Simulation summary

Sc₂Zr₁₀Ga₄C₇I (R3̄m) was studied in r2SCAN meta-GGA, where its formation energy per atom equals -0.9 eV atom⁻¹.

Within r2SCAN meta-GGA, thallium tellurite (Tl₂TeO₃) (Pban) is found to have a formation energy per atom of -1.0 eV atom⁻¹.